(001)-oriented LaRhBN surface (P4/nmm), 22.4 Å thick film / HSE / calculated bandgap: 0.00 eV